* WSiC2 (No. 186): PBE length of lattice vector a 3.108 Å, cell parameter along the c axis 11.27 Å
* NiZn intermetallic, (110)-oriented slab, thickness ≈ 12 Å, Ag substituted for the outermost Zn: PBE (remark: doubtful) average DOS within approximately ±0.2 eV of the Fermi level 0.553 states/eV per atom
* niobium tungsten molybdenum selenide (NbW2MoSe8) (No. 156): r²SCAN average DOS within approximately ±0.4 eV of the Fermi level 0.207 states/eV per atom
* ZnGePAs (No. 160), (11-20) surface plane, 8.0 Å slab: optB86b-vdW VBM depth below vacuum 5.06 eV
* TlIn intermetallic (No. 166), (11-20) surface plane, 10.4 Å slab: PBE mean distance to the closest neighbouring atom 3.264 Å, film thickness measured between the outermost atomic centers 8.641 Å, minimum atomic pair distance r_min 3.178 Å
* HfZr2CN2 (Cmcm): PBE (remark: doubtful) average DOS within approximately ±0.4 eV of the Fermi level 0.247 states/eV per atom
* ordered Si2.5Ge1.5C (No. 119): MACE-MPA-0 (machine-learned potential) (remark: doubtful: it relaxed to a cell whose proportions differ from the given one's by over 8%) ΔE_f 0.20 eV/atom
* gamma-P3N5 (Imm2), (100) surface, 6.5 Å film: LDA workfunction 6.78 eV
* costibite cobalt antimony sulfide, (100) surface plane, 9.1 Å slab: LDA average DOS within approximately ±0.2 eV of the Fermi level 0.723 states/eV per atom
* rock salt rubidium chloride, (001) surface plane, 13.1 Å slab: PBE0@PBE calculated minimum direct band gap 6.811 eV [experimental value: bulk RbCl (NaCl type, Fm-3m): band gap 8.2 eV]
* ordered Sn0.75Ge0.25Te0.75Se0.25 (No. 160): PBEsol (remark: doubtful) excess enthalpy over a mechanical mixture of R3m Sn3GeTe4 and R3m Sn3GeSe4 7.737 meV per atom
* ordered Ge0.125Si0.875 (No. 6), substitutional arsenic on the silicon site (site 1 of 7), 1 out of 28: r²SCAN length of lattice vector a 6.360 Å, lattice constant b 3.852 Å, cell parameter along the c axis 6.699 Å, average bond length at the dopant site (4 nearest neighbors) 2.449 Å, relative change in volume per atom 0.397 %